Calculated properties

Si(100)-(2×1), with one H on each dimer atom, reaction Si-H* + SiMe3(NMe2) → Si-SiMe3* + HNMe2 (ligand exchange on a hydrogen-ended surface), 1.18 nm² cell; r2SCAN+rVV10; interatomic distance of the newly created Si-Si bond in the reaction product: 2.37 Å